DFT results

DFT-r2SCAN predicts that a Ge dangling bond (backed by three Ge) with added OH near the interface of HfO2 on Ge(001) (0.4 Å into the Ge from interface 1, the upper (001) face of Ge against HfO2) (remark: one site in one model; shallow levels aren't counted; a lower structure may be missing; the passivant also bonds to other atoms; includes a wider rearrangement of the stack) has a stable charge across the gap of Ge of 0.00 e.